Q: What does r²SCAN+rVV10 give for a single gallium atom on the (100) face of copper?
A: The d(ad–Cu), shortest, most stable site is 2.42 angstrom, the adatom height at the lowest-energy site, relative to the outermost atom of the clean surface is 1.63 angstrom, the Bader charge at the lowest-energy site is 0.22 e and the magnitude of the adatom's Hirshfeld magnetic moment (spin only) at the lowest-energy site is 0.00 μB.